{"compound": "rhombohedral Al₂ZnAg (101̄4) surface", "space_group": "R3m, No. 160", "method": "DFT-r2SCAN", "surface energy σ [J/m²]": 0.76}
{"compound": "monoclinic Nb₂As₄O₁₅", "space_group": "P2₁, No. 4", "method": "DFT-r2SCAN", "density [g cm⁻³]": 3.71, "signed distance to the hull of all other phases (positive above) [meV/atom]": 70, "cohesion energy [eV/atom]": 4.93}
{"compound": "triclinic ordered CaZr₀.₂₅Ti₀.₇₅SiO₅", "space_group": "P1̄, No. 2", "method": "DFT-r2SCAN", "bulk elastic modulus [GPa]": 128}
{"compound": "Y3Ni2In3", "space_group": "P-62m", "system": "(10-10) surface, no spin", "method": "DFT-r2SCAN", "electron work function [eV]": 3.83}
{"compound": "tetragonal Sn₅AuSe₄ (0 0 1) surface", "space_group": "I4/mmm, No. 139", "method": "r2SCAN+rVV10", "electron work function [eV]": 4.11}
{"compound": "rhombohedral InPrTe₂", "space_group": "R3̄m, No. 166", "method": "DFT-HSE06", "remark": "4f levels left out", "theoretical bandgap [eV]": 0.18}
{"compound": "cubic ordered Ga₀.₉₃₇₅Al₀.₀₆₂₅N (3 1 0) surface", "space_group": "Im3̄m, No. 229", "method": "DFT-r2SCAN", "surface energy σ [J/m²]": 1.32}
{"compound": "dimorphite (As4S3)", "space_group": "Pnma", "method": "evGW0", "theoretical bandgap [eV]": 3.52}
{"compound": "orthorhombic Ag₂S₃", "space_group": "Fdd2, No. 43", "method": "DFT-HSE06", "theoretical bandgap [eV]": 1.97}
{"compound": "Li2FeScO4", "space_group": "Imma", "method": "r2SCAN+U", "G [GPa]": 77, "E-modulus [GPa]": 192}
{"compound": "Ba3Ti3O8", "space_group": "Cmcm", "method": "DFT-r2SCAN", "magnetic moment per atom [μB/atom]": 0.14}
{"compound": "monoclinic CoK₂O₂", "space_group": "P2₁/c, No. 14", "method": "r2SCAN+U", "average volume per atom [Å³ per atom]": 19.1}
{"compound": "tetragonal AuRh₂Hf", "space_group": "P4/mmm, No. 123", "method": "DFT-r2SCAN", "remark": "the magnetic order is undecided", "largest atomic magnetic moment [Bohr magnetons]": 0.23, "magnetic polarization J [T]": 0.08, "magnitude of the spin polarization at the Fermi level [%]": 32, "E(lowest non-FM order) − E(FM) [meV per magnetic atom]": 2}
{"compound": "monoclinic Pd₅Se₄ (1 0 2̄) surface", "space_group": "P2₁/c, No. 14", "method": "DFT-r2SCAN", "adsorption energy of intact H₂O (r²SCAN) [eV]": -0.47}
{"compound": "orthorhombic Ni₂Se", "space_group": "Cmcm, No. 63", "method": "r2SCAN+rVV10", "theoretical bandgap [eV]": 0.00}
{"compound": "rhombohedral KBS₂", "space_group": "R3̄c, No. 167", "method": "r2SCAN+rVV10", "G [GPa]": 7, "E-modulus [GPa]": 18}
{"compound": "cubic BeCd₃Se₄", "space_group": "P4̄3m, No. 215", "method": "DFT-HSE06", "formation energy per atom [eV/atom]": -0.76}
{"compound": "Sr3Ga2O6", "space_group": "R-3m", "method": "DFT-HSE06", "average volume per atom [Å³ per atom]": 16.2}
{"compound": "PtCu3", "space_group": "Pm-3m", "method": "DFT-r2SCAN", "bulk elastic modulus [GPa]": 190}
{"compound": "tetragonal Sn₄Cu₉Ba (0 0 1) surface", "space_group": "I4/mcm, No. 140", "method": "RPBE", "adsorption energy of atomic oxygen at the GGA-RPBE level [eV]": 0.407, "ΔE_OOH* (RPBE) [eV]": 2.74, "O adsorption energy minus OOH adsorption energy (RPBE) [eV]": -2.33}
{"compound": "MgHf5N6", "space_group": "C2/m", "system": "dilute Pt solute", "method": "DFT-r2SCAN", "dissolution energy of platinum [eV]": 2.83, "enthalpy of solution of Pt at saturation [eV]": 3.67, "V(cell with one Pt solute) − V(pristine cell) [Å3]": 7.9}
{"compound": "tetragonal Al₃PtTh", "space_group": "I4mm, No. 107", "method": "DFT-r2SCAN", "G [GPa]": 63, "E-modulus [GPa]": 161}
{"compound": "monoclinic ordered CuGaTe₁.₅Se₀.₅", "space_group": "C2, No. 5", "method": "DFT-HSE06", "valence-band Nv*K* at the HSE06 level": 1.3, "HSE06 hole effective mass along the lightest direction [mₑ]": 0.42, "mh* in the heaviest direction (HSE06) [mₑ]": 0.47, "smallest HSE06-calculated vertical energy distance from the hole band to the next band near the VB edge [eV]": 0.03, "assured p-type complexity factor at the HSE06 level": 1.3, "assured DOS mass md* for holes from HSE06 [mₑ]": 0.53}
{"compound": "Ni7Ru", "space_group": "Fm-3m", "method": "DFT-r2SCAN", "average volume per atom [Å³ per atom]": 11.1}